First-principles data

Q: What does HSE06 give for WTi3Mo2C6 (110) (#12) (t_film = 8.6 Å)?
A: The density of states within about 0.2 eV of the Fermi level is 0.292 states/eV per atom.

Q: What does HSE06 give for WRu5 (10-10) (#189) (t_film = 12.2 Å)?
A: The density of states within about 0.2 eV of the Fermi level is 0.815 states/eV per atom.

Task: estimate the r2SCAN result for MgAg3Zn3 (0001) (#176) (t_film = 9.0 Å).
Answer: density of states within about 0.2 eV of the Fermi level 0.395 states/eV per atom

Q: What does HSE06 give for a (001)-oriented film of YFe4Sn6 (thickness ≈ 9 Å, indices referred to the ordered cell)?
A: The density of states within about 0.2 eV of the Fermi level is 0.343 states/eV per atom, the spin polarisation near the Fermi level is -27.49 % and the largest spin moment on one atom is 2.865 μB.

Q: What does PBEsol give for SrZn2 (P6/mmm)?
A: The density of states within about 0.2 eV of the Fermi level is 0.723 states/eV per atom and the mean Fermi velocity is 5.828 10⁵ m/s.

Task: estimate the HISS result for the (001) surface of Ba2NiO4 (I4/mmm) (19.3 Å film) (remark: doubtful: the average over energy may be far from the value at the Fermi level itself, and can even change the other way).
Answer: density of states within about 0.2 eV of the Fermi level 0.193 states/eV per atom

Task: estimate the HISS result for a (100) film of Pt2Al (about 11 Å thick, with Au for the outermost Pt).
Answer: density of states within about 0.2 eV of the Fermi level 0.313 states/eV per atom

Q: What does r2SCAN+rVV10 give for the (110) surface of VMnFeGa (F-43m) (6.0 Å film) (remark: doubtful)?
A: The density of states within about 0.2 eV of the Fermi level is 0.516 states/eV per atom, the spin polarisation near the Fermi level is -25.42 % and the largest spin moment on one atom is 3.939 μB.

Task: estimate the LDA result for the (010) surface of Ni5As2 (Ibam) (11.2 Å film).
Answer: density of states within about 0.2 eV of the Fermi level 0.688 states/eV per atom

Task: estimate the BEEF-vdW result for an isolated sheet of TaMoSe4 (#8) (2 monolayers).
Answer: density of states within about 0.2 eV of the Fermi level 0.233 states/eV per atom

Task: estimate the vdW-DF-cx result for a (111) film of Ti3Ga (about 9 Å thick, with Al for the outermost Ga).
Answer: density of states within about 0.2 eV of the Fermi level 1.132 states/eV per atom, spin polarisation near the Fermi level 11.85 % and largest spin moment on one atom 0.687 μB

Task: estimate the SCAN+rVV10 result for Hf6PtSe2 (P-62m).
Answer: density of states within about 0.2 eV of the Fermi level 0.442 states/eV per atom

Q: What does r2SCAN give for WNiSi (001) (#62) (t_film = 10.4 Å)?
A: The density of states within about 0.2 eV of the Fermi level is 0.565 states/eV per atom.

Task: estimate the HSE06 result for ordered SrMg0.5Zn0.5 (11-20) (#160) (t_film = 9.5 Å).
Answer: density of states within about 0.2 eV of the Fermi level 0.860 states/eV per atom

Task: estimate the TM result for BaCu2Al (Pmmn).
Answer: density of states within about 0.2 eV of the Fermi level 0.591 states/eV per atom

Q: What does PBEsol+SOC give for IrCoGe2 (#123)?
A: The density of states within about 0.2 eV of the Fermi level is 0.754 states/eV per atom, the largest spin moment on one atom is 0.454 μB and the largest orbital moment on one atom, in size is 0.034 μB.